Simulation summary

formula & space group & system & functional & remark & result \\
\hline
low-density non-crystalline InGaZnO$_4$ (mass density 5.53 g/cm³) & - & O atom (bonded to 2 In and 1 Zn at 1.89 to 2.11 Å), pristine structure from quench run 8 & LAK on r2SCAN geometries & such values missed their lab check; a learned potential made the glass & ¹⁷O quadrupolar coupling constant C_Q 3.78 MHz \\
silicon (111) surface with one Si–H bond per top-layer atom & - & reaction Si-H* + AlCl3 → Si-AlCl2* + HCl (ligand exchange on a hydrogen-ended surface), cell area 1.15 nm² & r2SCAN+rVV10 & its k-points omit Γ, so the gap may be too wide & highest occupied level of the slab relative to the vacuum level before the reaction -5.05 eV; pre-reaction slab LUMO (vs. vacuum) -3.62 eV; position of the slab's highest filled level on the vacuum scale following the reaction and release of any volatile product -5.45 eV \\
bare Mo(110) & - & surface Mo atom (bonded to 10 Mo, and to Cl of the adsorbate; 0.1 Å above the adsorbate-free surface's top heavy atom; one of 5 alike) beside the adsorbed product of the step TaCl5 → TaCl4* + Cl*, coverage 0.89 per nm² & r2SCAN ΔSCF on r2SCAN+rVV10 geometries & its lab check passed, but had no case like this; the product may have lower forms & Mo 3d5/2 core-level binding energy relative to E$_F$ (calibrated against one experimental peak) 227.72 eV; Mo 3d5/2 CLS relative to the substrate component -0.18 eV; initial-state Mo 3d5/2 chemical shift referenced to the substrate signal -0.03 eV; final-state contribution to the Mo 3d5/2 core-level shift relative to the substrate peak -0.15 eV \\
monoclinic hafnium oxide & P2$_1$/c & tungsten incorporated on the hafnium sublattice, spin state with total moment 0 μB for defect charge +2 and 1 μB for defect charge +1 & HISS & this method missed its lab check & (2+/1+) CTL above the VBM 3.12 eV; (2+/1+) CTL below the CBM 3.45 eV \\
Hf(OMe)4 adsorbed on amorphous SiO2 with 4.1 Si-CH3 per nm² & - & coverage 0.69 per nm², intact & r2SCAN+rVV10 & one small patch, and a learned potential made the glass & length of the shortest adsorbate-to-surface Hf-O bond 2.21 Å; length of the shortest adsorbate-to-surface O-Si bond 1.80 Å; largest adsorption-induced change in Hf-O bond length 0.220 Å; largest adsorption-induced change in C-O bond length 0.042 Å \\
adsorbed Si(CH$_3$)$_3$(OH) on Ru(0001) & - & - & optB88-vdW//rev-vdW-DF2 & the same calculation in rev-vdW-DF2 missed its lab check on binding energies & ΔG$_{ads}$ (harmonic approximation, 200 °C, 10 Pa) 0.25 eV; ΔG$_{ads}$ (harmonic approximation, 300 °C, 10 Pa) 0.50 eV; ΔG$_{ads}$ (harmonic approximation, 400 °C, 10 Pa) 0.74 eV \\
otherwise clean 1 ML Ge/Si(001)-(2×1) & - & reaction PH* → P* + H* (decomposition of an adsorbed fragment; the group's H moves to a surface Ge atom that is two bonds from its site) bridging the two atoms of one dimer (Ge and Ge), 2.36 nm² supercell & rev-vdW-DF2//r2SCAN+rVV10 & r2SCAN+rVV10 missed its lab check on barriers & activation energy barrier (E$_a$) 1.34 eV; reverse barrier 1.03 eV \\
Sr_Hf at the 180° domain wall on (100) in polar orthorhombic HfO$_2$ (space group Pca2_1) & - & with the tetragonal pattern reversed and the polar layers in register, charge -2, defect at (0, 0, 0) of the non-polar parent's cell, one defect per 51 Å² of wall, wall moving with oxygen crossing the cation plane & LDA on r2SCAN+rVV10 geometries & not checked against measurements & clean-wall barrier for an equal wall area 0.124 eV \\
reaction Al(CH3CH(CH2)CH3)2(CH3)* → Al(CH3CH(CH2)CH3)2* + CH3* on Al-terminated Al3Ti(110) & - & - & harmonic transition-state theory on rev-vdW-DF2 & this method missed its lab check on barriers; no saddle, as the path falls straight to the products; further bonds break past the saddle & log10 of the forward rate coefficient in s⁻¹ at 200 °C 12.4; log10 of the forward rate coefficient in s⁻¹ at 300 °C 12.4; log10 of the forward rate coefficient in s⁻¹ at 400 °C 12.4; log₁₀(k_−1/s⁻¹), reverse step, per site with θ = 1 for each reacting adsorbate, T = 300 °C 8.6; log10 of the reactive uptake coefficient per gas-surface collision at T = 300 °C 0.0 \\
silicon carbide & P6$_3$mc & interstitial H at the Si core of the Frank partial of vacancy type, 4H polytype, b = 1/4[0001], u = ⟨11-20⟩, stacking-fault plane (0001), lowest-energy core model found, linear defect density 1 per 12.3 Å & HSE06 on r2SCAN geometries & the same calculation in r2SCAN missed its lab check in Si & dislocation binding energy of the defect with charge +1, positive if attractive 1.75 eV; dislocation binding energy of the defect with charge -1, positive if attractive 1.81 eV \\
surface reaction AlClI$_3$_ads → AlI$_3$_ads + Cl_ads on IrAl(110), Al/Ir termination & - & - & rev-vdW-DF2 & this method missed its lab check; a bond is so stretched that an adsorbate may be little more than its pieces; the path may rise further; the barrier may be far too high, as the path may not begin at the reactant's lowest pose; only an estimate, as no saddle converged & intrinsic activation energy of the surface step, from the adsorbed reactant 1.41 eV \\
a-Al$_2$O$_3$ with 7.2 OH groups per nm² after chemisorption of Ru(PhEt)(Et-chd) at a surface O-H site to form O-Ru(PhEt)(Et-chd·H)* & - & reaction Ru(PhEt)(Et-chd·H)* + H2 → RuH(PhEt)(Et-chd·H)* + H* (with that H on an atom that held the fragment), 1.11 nm² supercell, gas pressure 10 Pa & transition-state theory on rev-vdW-DF2//r2SCAN+rVV10 & not checked against measurements; a lower path may exist; one patch of a glass that a learned potential made; the adsorbed and transition states count from slightly different forms of the surface; the reference surface relaxed to a lower form; the slab has a lower form; the surface rearranged as it relaxed; with estimated vibrations & log10 k$_{fwd}$ (k$_{fwd}$ in s⁻¹, adsorbed reactant) at 250 °C 3.2 \\
gas-phase reaction SiF4(NHMe2) → SiF4 + HNMe2 & - & - & PBE0-D3(BJ) & not checked against measurements & enthalpy of bond dissociation at 298 K 53.1 kJ mol⁻¹; reaction entropy at 298 K and 1 bar 161 J/(mol K) \\